{"compound": "ThCu2As2", "space_group": "#164", "method": "r²SCAN", "ΔE_f [eV atom⁻¹]": -0.74}
{"compound": "AgScHf2O6", "space_group": "#10", "system": "temperature: 800", "method": "PET-MAD", "mean α_L (300–800 K) from uMLIP molecular dynamics [ppm/K]": 5.7, "thermal expansion anisotropy (max − min over the cell axes) from 300 K to 800 K in MD with a universal interatomic potential [ppm/K]": 4.4}
{"compound": "SrPbWO5", "space_group": "#12", "method": "r²SCAN", "magnetization M [μ_B/atom]": 0.00}
{"compound": "orthorhombic sodium tantalum oxide", "space_group": "#62", "experiment": "density = 7.127 g/cm³ (single crystal)", "method": "r²SCAN", "density [g cm⁻³]": 7.15, "energy above the convex hull of competing phases [meV atom⁻¹]": -98, "energy of cohesion [eV atom⁻¹]": 6.41}
{"compound": "MgZr3Os2", "space_group": "#123", "method": "r²SCAN", "magnetization M [μ_B/atom]": 0.00}
{"compound": "CdNi2F6", "space_group": "#136", "method": "r2SCAN+U", "density [g cm⁻³]": 5.11, "energy above the convex hull of competing phases [meV atom⁻¹]": 31}
{"compound": "KMgP", "space_group": "#129", "method": "GGA-PBE", "density [g cm⁻³]": 2.06, "energy above the convex hull of competing phases [meV atom⁻¹]": -150, "energy of cohesion [eV atom⁻¹]": 2.62}
{"compound": "HfBBi", "space_group": "P-3m1", "method": "r2SCAN+rVV10", "cell volume per atom [Å³/atom]": 18.8}